Computed values

1. triclinic CuMoSe₄ in #2, P1̄ ordered phase, 67% dissimilar pairs: r2SCAN meta-GGA formation energy -0.21 eV/atom
2. rhombohedral As₄Ga₄SZn in #160: r2SCAN meta-GGA electron effective mass 0.07 m_e
3. trigonal Co₂Ga₂Ge in #164, +1% (0001) biaxial strain: DFT (PBEsol) volume 13.5 Å³/atom
4. tetragonal AgCrRh₂ in #123, in the unit cell of MgCrRh₂: r2SCAN meta-GGA magnetic moment 0.60 μB/atom